DFT results

trigonal HgZn5Se3Te3 (P3m1), S on the Se site (S_Se) (site 2 of 3), 1 in 12 by r2SCAN -> energy of substitution -0.05 eV
hexagonal K5AuP2 (P63/mmc), Cs on the K site (Cs_K) (next to 7 K and 4 P), 1 in 30 by PBEsol -> computed largest E_g near the Fermi energy 0.492 eV, computed gap between the highest occupied and lowest unoccupied levels 0.492 eV
tetragonal TiRu4Al3 (I4/mmm), neutral Ti-site vacancy (V_Ti), 32-atom cell by rev-vdW-DF2 -> average DOS within approximately ±0.4 eV of the Fermi level 0.854 states/eV per atom
tetragonal Ti2MoAl (P4/mmm), neutral Ti-site vacancy (V_Ti), 32-atom cell, from the pure elements by r2SCAN+SOC -> E_form 3.67 eV